Calculations on the (101) surface of Sn3Si [P-4m2] with r2SCAN+rVV10 yield a surface energy of 0.9 J/m2. Calculations on the (111) surface of Zr6Rh7Ga16 [Fm-3m] with r2SCAN yield a surface energy of 1.6 J/m2. Calculations on the (103) facet of barium beryllium nitride BaBe₂N₂ [I4/mcm, No. 140] with r2SCAN yield a surface energy of 1.0 J/m2. Calculations on the (110) surface of AgCuZnSiTe4 [I-4] with r2SCAN+rVV10 yield a surface energy of 0.6 J/m2. Calculations on the (021) facet of bismuth copper platinum sulfide BiCuPtS₂ [Cmc2₁, No. 36] with r2SCAN yield a surface energy of 0.5 J/m2. With r2SCAN, we obtain for the (311) facet of tungsten cobalt carbide W₄Co₂C [Fd3̄m, No. 227] a surface energy of 3.4 J/m2. With r2SCAN+rVV10, we obtain for the (101̄4) facet of scandium niobium carbide ScNbC₂ [R3̄m, No. 166] a surface energy of 1.8 J/m2. Calculations on the intermetallic NdPt₃Ga₂(101̄1) surface [P6/mmm, No. 191] with r2SCAN yield a surface energy of 1.4 J/m2. Calculations on the RuAsTe(111̄) surface [P2₁/c, No. 14] with r2SCAN+rVV10 yield a surface energy of 1.4 J/m2. With r2SCAN, we obtain for the (001) facet of palladium silver germanide Pd₆Ag₃Ge [P2₁/m, No. 11] a surface energy of 1.3 J/m2. Calculations on the (111) facet of praseodymium silicide Pr₅Si₄ [P4₁2₁2, No. 92] with r2SCAN yield a surface energy of 1.1 J/m2. Calculations on the intermetallic Ti₂MoZn(103) surface [P4/mmm, No. 123] with r2SCAN yield a surface energy of 2.2 J/m2. Calculations on the AgCuHgSiS₄(001) surface [I4̄, No. 82] with r2SCAN+rVV10 (remark: may be polar) yield a surface energy of 1.2 J/m2. Calculations on the (0001) surface of Ti6GaSn [P-6m2] with PBEsol yield a surface energy of 1.9 J/m2. Calculations on the δ-NbNi₃(001) surface (no spin) with r2SCAN yield a surface energy of 2.4 J/m2. With RPBE, we obtain for the intermetallic Cd₂InBi₅(011) surface [C2/m, No. 12] (remark: perhaps lowered by a distortion) a surface energy of 0.1 J/m2. Calculations on the intermetallic La₃NiPt(201) surface [P2₁/m, No. 11] with r2SCAN yield a surface energy of 0.7 J/m2. Calculations on the (102) facet of plutonium nickel carbide PuNiC₂ [Amm2, No. 38] with r2SCAN yield a surface energy of 1.5 J/m2. With r2SCAN+rVV10, we obtain for the (110) facet of thallium tantalum selenide Tl₃TaSe₄ [I4̄3m, No. 217] (remark: may be polar) a surface energy of 0.6 J/m2. With PBEsol, we obtain for the (001) facet of ruthenium antimonide RuSb [Pnma, No. 62] a surface energy of 1.6 J/m2. Calculations on the (10-12) surface of SrMgO2 [P3121] with r2SCAN yield a surface energy of 1.2 J/m2. With r2SCAN, we obtain for the intermetallic Ti₂NbZn(331) surface [Fm3̄m, No. 225] a surface energy of 2.0 J/m2. Calculations on the intermetallic RbCoNiAl₉(202̄1) surface [P6̄m2, No. 187] (no spin) with r2SCAN yield a surface energy of 1.2 J/m2. With r2SCAN+rVV10, we obtain for the (001) surface of Sr2Sb2O7 [Imma] a surface energy of 1.8 J/m2.